A neutral interstitial hydrogen atom in Fe₄CoPd₂Ni (P4/mmm, no. 123) (supercell of 32 atoms) was studied in PBEsol+DMFT, where its largest local d moment surviving at long times in the paramagnet equals 2.378 Bohr magnetons and its largest unscreened (instantaneous) d-shell local moment equals 2.672 Bohr magnetons.
Within HSE06 hybrid DFT, the (10-10) surface of Hf6Si2P (P-62m) (6.2 Å film) is found to have a D(E) averaged from about 0.2 eV below to about 0.2 eV above EF of 0.815 states/eV per atom.
a Sr₂ScBiO₆(010) slab (P2₁/c, no. 14) (5.8 Å thick film) was studied in r2SCAN meta-GGA, where its VBM depth below vacuum equals 5.26 eV.
a Sc₄RhInGa₂(101̄0) slab (R3̄m, no. 166) (6.8 Å thick film) was studied in GGA-PBEsol, where its γ_surf equals 1.41 J/m².
a Co₂Pt₂Cu₃(100) slab (C2/m, no. 12) (10.2 Å thick film) was studied in GGA-PBEsol, where its γ_surf equals 2.38 J/m².
Within HSE06 hybrid DFT, a lithium-for-tin substitution in stannic sulfide (SnS₂) (I4₁/amd, no. 141) (substitution level 1/8) is found to have a calculated largest Eg near the Fermi energy of 1.551 eV and a calculated E_LUMO − E_HOMO of 0.000 eV. As measured, undoped SnS2 (2H, P-3m1) has a band gap of 2.2 eV (indirect).
D8m pentavanadium trisilicide was studied in HSEsol, where its D(E) averaged from about 0.4 eV below to about 0.4 eV above EF equals 0.478 states/eV per atom.
a Ti₄C₂AsP(112̄0) slab (P6̄m2, no. 187) (6.3 Å thick film) was studied in r²SCAN+SOC, where its D(E) averaged from about 0.2 eV below to about 0.2 eV above EF equals 0.630 states/eV per atom.
Within r2SCAN meta-GGA, Co substituting for Cu in PdCu2In (P4/mmm) (1 in 16) is found to have an a-axis length of 3.885 Å, a lattice parameter c of 3.860 Å, an average distance from the dopant site to its 12 nearest neighbors of 2.739 Å and a change in cell volume per atom of 0.002 %.
A neutral vacant magnesium site (next to 6 La, 6 Mg and 2 Sr) in SrMg₆La₅ (C2/m, no. 12) (supercell of 24 atoms) was studied in r2SCAN meta-GGA, where its displacement d_max of the most displaced host atom equals 0.200 Å.
Within GGA-PBEsol, a Ta₁₁Ru(001) slab (Immm, no. 71) (13.7 Å thick film) is found to have a D(E) averaged from about 0.2 eV below to about 0.2 eV above EF of 1.083 states/eV per atom.
Within r²SCAN-L, Cs₂Mg₂Zn₆AsP₅ (Fmm2, no. 42) (remark: doubtful: it includes the strain energy of another functional's geometry) is found to have an E_mix (ref. CsMgZn₃As₃ and CsMgZn₃P₃, both Pmm2) of 4.339 meV/atom.